First-principles data

According to DFT-PBEsol, Al6As5Sb (Pmm2) has an electron band mass of 0.25 m_0.
At the DFT-PBEsol level, tetragonal NaRbSeO4 (I-4, no. 82) shows an electron band mass of 0.65 m_0.
According to SCAN+rVV10, orthorhombic Ba2SrCaSe4 (barium strontium calcium selenide) (Cmmm, no. 65) (remark: doubtful) has an electron band mass of 0.41 m_0.
According to DFT (r2SCAN), Zn2ScGa3O8 (R-3m) has an electron band mass of 0.28 m_0.